- TiWGe [P-62m], at 12 GPa: SCAN mean density of states in a window of roughly ±0.2 eV centred on E_F 0.770 states/eV per atom
- Mg4HfSnO8 [C2/m]: MACE-MPA-0 (machine-learned potential) formation energy from the elements -2.79 eV/atom
- Hf3Ti3Al6C10 [#156], pressure: 10 GPa: PET-OMat-S (machine-learned potential) cell volume per atom 10.9 Å^3/atom
- GaSb (gallium antimonide) [#166]: LDA theoretical energy gap 0.00 eV; vs experiment: GaSb (F-43m): band gap 0.73 eV (298 K)